{"formula": "K2Li2ThS4", "sg": "C2/m, #12", "xc": "DFT-r2SCAN", "a-axis length [Å]": 14.98, "unit-cell edge length b [Å]": 4.152, "unit cell dimension c [Å]": 7.534}
{"formula": "Au3Ag12Cu", "sg": "P4/mmm, #123", "xc": "DFT-r2SCAN", "a-axis length [Å]": 4.107, "unit cell dimension c [Å]": 16.11}
{"formula": "trirutile NiTa2O6", "case": "point defect C_Ni, 1 in 4", "xc": "DFT-r2SCAN", "a-axis length [Å]": 4.752, "unit cell dimension c [Å]": 9.245, "mean dopant–neighbour distance over the 6 closest atoms [Å]": 2.293, "change in cell volume per atom [%]": 2.820}
{"formula": "Be4CdZn3Te8", "sg": "P3m1, #156", "xc": "DFT-r2SCAN", "a-axis length [Å]": 4.179, "unit cell dimension c [Å]": 27.86}
{"formula": "Ba2TaRuO6", "sg": "Cmmm", "xc": "DFT-r2SCAN", "a-axis length [Å]": 8.140, "unit-cell edge length b [Å]": 8.142, "unit cell dimension c [Å]": 4.044}
{"formula": "MgCd3SSe3", "sg": "Pm, #6", "case": "point defect In_Cd (site 1 of 3), 16.7% In", "xc": "DFT-r2SCAN", "a-axis length [Å]": 7.018, "unit-cell edge length b [Å]": 4.291, "unit cell dimension c [Å]": 7.413, "mean dopant–neighbour distance over the 4 closest atoms [Å]": 2.710, "change in cell volume per atom [%]": 2.196}
{"formula": "MgYbGa4", "sg": "P-6m2, #187", "case": "point defect Sr_Yb, 1 in 6", "xc": "DFT-r2SCAN", "a-axis length [Å]": 4.366, "unit cell dimension c [Å]": 7.003, "mean dopant–neighbour distance over the 14 closest atoms [Å]": 3.221, "change in cell volume per atom [%]": 1.768}
{"formula": "TiNbMoAl5", "sg": "P4/mmm, #123", "xc": "DFT-r2SCAN", "a-axis length [Å]": 3.916, "unit cell dimension c [Å]": 8.222}
{"formula": "PtPd9Ag2", "sg": "P4/mmm, #123", "xc": "DFT-r2SCAN", "a-axis length [Å]": 3.928, "unit cell dimension c [Å]": 11.89}
{"formula": "Zr7C2N5", "sg": "P-1, #2", "xc": "DFT-r2SCAN", "a-axis length [Å]": 3.267, "unit-cell edge length b [Å]": 5.665, "unit cell dimension c [Å]": 9.810}
{"formula": "C40 CrSi2", "sg": "P6_222, #180", "xc": "DFT-r2SCAN", "a-axis length [Å]": 4.365, "unit cell dimension c [Å]": 6.314, "measured": "a = 4.428, c = 6.363 Å (hexagonal)"}
{"formula": "HfNb2WN2", "sg": "P4mm, #99", "xc": "DFT-r2SCAN", "a-axis length [Å]": 3.119, "unit cell dimension c [Å]": 8.224}